Simulation summary

Calculations on Sc<sub>2</sub>InC [R3m] with HSE06 yield a volume of 18 Å^3/atom.
With AM05, we obtain for ordered AgBr<sub>0.2</sub>I<sub>0.8</sub> [I4/mmm] a volume of 27 Å^3/atom.
With r²SCAN, we obtain for YCu<sub>4</sub>Ga [Cmmm] an electron-phonon coupling parameter of 0.339 and a mean free path of electrons at 300 K of 9.451 nm.
With r²SCAN, we obtain for MoCo [Pmma] (remark: without LO-TO splitting) a maximum zone-center phonon frequency (no LO-TO splitting) of 257 cm-1.
With HSE12, we obtain for Ca2MnTeO6 [Fm-3m] (remark: not the ground state) a theoretical bandgap of 2.8 eV.
With PBEsol, we obtain for LaHfNbO<sub>6</sub> [P-31c] a c<sub>13</sub> of 94.99 GPa, a c<sub>33</sub> of 147.9 GPa, a c<sub>44</sub> of 54.40 GPa, a Hill-averaged Poisson ratio of 0.327, a longitudinal wave speed c<sub>L</sub> in a polycrystal of 5.679 km s⁻¹ and a transverse wave speed c<sub>T</sub> in a polycrystalline solid of 2.882 km s⁻¹.
Calculations on Cu<sub>2</sub>GaAlSe<sub>4</sub> [I-4] (on the lattice of Cu2GaAlS4) with ωB97X yield a theoretical direct band gap of 7.068 eV.
Calculations on La<sub>2</sub>Ag<sub>2</sub>O<sub>5</sub> [C2/m] (at 2 GPa) with HSE12s yield a density of states N(E) averaged over approximately E<sub>F</sub> ± 0.2 eV of 0.192 states/eV per atom.